Task: estimate the transition-state theory on rev-vdW-DF2//r2SCAN+rVV10 result for the reaction Ru(C6H6)(chd) → Ru(C6H6)* + chd (Ru(C6H6)(chd) = (benzene)(1,3-cyclohexadiene)ruthenium) at a full inhibitor layer of acetic acid (bound by AcOH + OH* → C2H3O2* + H2O; 3.4 per nm²), less one molecule per cell, on amorphous SiO2 film surface with an areal OH density of 4.1/nm² (1.45 nm² surface unit cell, gas-phase pressure of 10 Pa) (remark: not checked against measurements; from a constrained structure, not a true saddle; one patch of a glass that a learned potential made; the constraint may raise the top; the slab has a lower form; the true top may be higher; with estimated vibrations).
Answer: log10 of the site-normalised net rate (s⁻¹) at 150 °C, parallel reactions not considered -30.7, log10 of the site-normalised net rate (s⁻¹) at 250 °C, parallel reactions not considered -25.1 and log10 of the site-normalised net rate (s⁻¹) at 350 °C, parallel reactions not considered -21.3

Q: What does transition-state theory on rev-vdW-DF2//r2SCAN+rVV10 give for the reaction N-H* + B2H6 → N-B2H5* + H2 on amorphous Si3N4 surface with 4.3 NH2 nm⁻² and 4.3 NH nm⁻² (1.16 nm² surface unit cell, gas-phase pressure of 10 Pa) (remark: this method missed its lab check on sticking probabilities; a higher saddle may lie on the way; its edge-sharing tetrahedra may be unusually reactive; one patch of a glass that a learned potential made; other bonds change too; the saddle may be that of another motion; the slab has a lower form; with estimated vibrations)?
A: The log10 of the site-normalised net rate (s⁻¹) at 150 °C, parallel reactions not considered is -16.4, the log10 of the site-normalised net rate (s⁻¹) at 250 °C, parallel reactions not considered is -13.0, the log10 of the site-normalised net rate (s⁻¹) at 350 °C, parallel reactions not considered is -10.7 and the log10 of the site-normalised net rate (s⁻¹) at 450 °C, parallel reactions not considered is -9.0.